DFT results

With r²SCAN, we obtain for a neutral Mg-site vacancy (site 5 of 5) in Mg15Sb [P-6m2, #187] (48-atom cell) a mean outward shift of the defect site's first shell of neighbours of -0.035 Å and a largest shift of a host atom of 0.086 Å.
Calculations on ScAgTiS4 [Imma] with GGA-PBEsol yield a volume of 20 Å³ per atom.